Computed values

La2Fe2O3S2 (space group I4/mmm), +2.4% uniaxial strain along [110] / HSE06 / total magnetic moment per atom 0.9 Bohr magnetons per atom
trigonal SrFe2Se6 (space group P-31m) / PBEsol+SOC (remark: doubtful: the cell's symmetry or starting geometry may have kept it from a lower structure) / total magnetic moment per atom 0.2 Bohr magnetons per atom